{"compound": "cubic barium titanate", "space_group": "Pm3̄m", "system": "-0.75% (001) biaxial strain", "method": "PBEsol", "calculated VBM–CBM gap [eV]": 1.76, "experiment": "unstrained BaTiO3 (Pm-3m): band gap = 3.41 eV (thermal gap from high-temperature equilibrium conductivity (above 600 C), conductivity minimum vs PO2)"}